DFT results

ordered Sc2Te2.5S0.5 (space group C2/m)
functional: Boltzmann equation in r2SCAN+rVV10
remark: without scattering by electrons; metallic, and in good metals electrons carry most of the heat; the lattice part leaves out scattering by electrons, so may be too high
ratio of the largest to the smallest principal lattice thermal conductivity at room temperature in r2SCAN with van der Waals interactions: 2.19
vdW-corrected r2SCAN phonon thermal conductivity κph in the direction of poorest heat conduction at room temperature: 1.65 W m⁻¹ K⁻¹
isotropic average of the lattice thermal conductivity tensor at room temperature (Boltzmann transport, r2SCAN meta-GGA): 2.47 W m⁻¹ K⁻¹

GaGe2Sb (space group I-42d)
functional: Boltzmann equation in r2SCAN+rVV10
remark: without scattering by electrons
ratio of the largest to the smallest principal lattice thermal conductivity at room temperature in r2SCAN with van der Waals interactions: 1.05
vdW-corrected r2SCAN phonon thermal conductivity κph in the direction of poorest heat conduction at room temperature: 20.43 W m⁻¹ K⁻¹
isotropic average of the lattice thermal conductivity tensor at room temperature (Boltzmann transport, r2SCAN meta-GGA): 21.16 W m⁻¹ K⁻¹

InSbSe4 (space group P2/m)
functional: Boltzmann equation in r2SCAN
remark: without scattering by electrons
ratio of the largest to the smallest principal lattice thermal conductivity at room temperature in r2SCAN with van der Waals interactions: 10.86
κ_lat along the lowest-conductivity axis (T = 300 K, BTE, r²SCAN): 0.62 W m⁻¹ K⁻¹
isotropic average of the lattice thermal conductivity tensor at room temperature (Boltzmann transport, r2SCAN meta-GGA): 4.30 W m⁻¹ K⁻¹

PbCu2CdTe3S (space group Cm)
functional: Boltzmann equation in r2SCAN+rVV10
remark: without scattering by electrons
ratio of the largest to the smallest principal lattice thermal conductivity at room temperature in r2SCAN with van der Waals interactions: 1.46
vdW-corrected r2SCAN phonon thermal conductivity κph in the direction of poorest heat conduction at room temperature: 2.33 W m⁻¹ K⁻¹
isotropic average of the lattice thermal conductivity tensor at room temperature (Boltzmann transport, r2SCAN meta-GGA): 3.02 W m⁻¹ K⁻¹

Cu2SiSe3 (space group Cc)
functional: Boltzmann equation in r2SCAN+rVV10
ratio of the largest to the smallest principal lattice thermal conductivity at room temperature in r2SCAN with van der Waals interactions: 1.1
vdW-corrected r2SCAN phonon thermal conductivity κph in the direction of poorest heat conduction at room temperature: 3.80 W m⁻¹ K⁻¹
mean relative phonon linewidth at room temperature (dispersion-corrected r2SCAN): 3.3 %
isotropic average of the lattice thermal conductivity tensor at room temperature (Boltzmann transport, r2SCAN meta-GGA): 3.99 W m⁻¹ K⁻¹

Si2Te (space group Cmcm)
functional: Boltzmann equation in r2SCAN+rVV10
remark: without scattering by electrons
ratio of the largest to the smallest principal lattice thermal conductivity at room temperature in r2SCAN with van der Waals interactions: 20.4
κ_lat along the lowest-conductivity axis (T = 300 K, BTE, r²SCAN): 1.25 W m⁻¹ K⁻¹
isotropic average of the lattice thermal conductivity tensor at room temperature (Boltzmann transport, r2SCAN meta-GGA): 14.67 W m⁻¹ K⁻¹